Within rev-vdW-DF2, the band of the free O-H stretch of hydrogen-bonded OH2 bonded to Mg (one mode per cell) at the reacting site before the step Mg-O-H* + Hf(NMe2)4 → Mg-O-Hf(NMe2)3* + HNMe2 (earlier: MgCp2 binds at O-H and loses Cp as CpH, then H2O replaces the grafted group's Cp with OH, releasing CpH) on low-cristobalite SiO2(101) (single-silanol coverage: 4.9 nm⁻²) (cell area 1.6 nm²) (remark: such values missed their lab check in r2SCAN+rVV10; other bonds also changed, which the equation doesn't show) is found to have a vibrational frequency in the harmonic approximation of 3709 cm-1.